We ran r²SCAN+D3(BJ)-ATM on the LiCaBi (100) surface (space group Pnma, #62) (slab thickness = 11.5 Å) and found that its CBM depth below vacuum is 2.74 eV.